{"formula": "Pt2LuSi2", "sg": "P4/nmm", "xc": "DFT (r2SCAN)", "mean Bader charge (Lu) [e]": 1.80, "mean Bader charge (Pt) [e]": -1.95, "mean Bader charge (Si) [e]": 1.05}